- intermetallic La2PdIrGa4 (space group Amm2): PBEsol Debye temperature from elastic constants 183.6 K